r2SCANh run on Ca₂₃PdSn₄O₃₂ (#65) finished: calculated bandgap = 1.32 eV
r2SCAN meta-GGA run on Zr₂Cu₂As₃ (#194) finished: calculated bandgap = 0.00 eV